When a C_S center (4-fold site) in Bi2OS2 [P4/nmm, No. 129] (C doping level: 12.5%) is calculated with r2SCAN+D3(BJ) (remark: doubtful: the moment doesn't fit the electron count, so bands are partly filled on this k-mesh), the total magnetization of the cell is 1 μB and the largest local spin magnetic moment μ_spin is 0.757 μB.

We ran HSE on Ni7Mo [Amm2, No. 38] and found that its mean atomic volume is 11.0 Å3/atom.

When a Li_Cu center (site 1 of 2) in BiCu2La3O8 [P4mm, No. 99] (1 of 4 replaced) is calculated with r2SCAN+rVV10 (remark: doubtful: the average over energy may be far from the value at the Fermi level itself, and can even change the other way), the density of states within about 0.4 eV of the Fermi energy is 0.203 states/eV per atom.

We ran LAK on S substituting for N (site 2 of 6) in In2AlN3 [P3m1] (1 in 18) and found that its theoretical largest energy gap near the Fermi level is 0.872 eV and its theoretical occupied-unoccupied gap is 0.000 eV.